First-principles data

Compound & Symmetry & Theory & Remark & Enthalpy of mixing ΔH_mix from the P4/mmm end members Nb5Fe and Nb5Co [meV per atom] \\
\hline
Nb10FeCo & I4/mmm & BLYP & doubtful: it includes the strain energy of another functional's geometry & -1.272 \\